{"compound": "Cu1 Mg1 Mn3 O8", "space_group": "C2/m, monoclinic", "method": "DFT (PBEsol)", "remark": "doubtful", "N(E) within ~0.4 eV of E_F [states/eV per atom]": 0.303, "spin polarization near the Fermi level [%]": 0.16, "maximum site-projected spin moment [μ_B]": 2.338}